Q: What does LAK on r²SCAN geometries give for an O atom (bonded to 1 In and 2 Ga; 2.70 Å from the defect) at interstitial H (charge +1; as a hydroxyl; nearest metals Ga at 2.5 Å, Zn at 2.7 Å, In at 2.9 Å, Ga at 3.0 Å and In at 3.0 Å) in amorphous InGaZnO4 of low density (5.24 g/cm³) (remark: such values missed their lab check; a learned potential made the glass)?
A: The C_Q (e²qQ/h) of ¹⁷O is 5.29 MHz.

Q: What does LAK on r²SCAN geometries give for an O atom (bonded to 2 In and 1 Ga; 2.84 Å from the defect) at interstitial H (charge -1; as H on metal; nearest metals In at 1.9 Å, In at 2.0 Å, Ga at 2.8 Å, Ga at 3.2 Å and In at 3.4 Å) in amorphous oxide of In and Ga in the atomic ratio 3:1 (remark: such values missed their lab check; a learned potential made the glass; usually not the lowest form at this charge)?
A: The C_Q (e²qQ/h) of ¹⁷O is 4.53 MHz.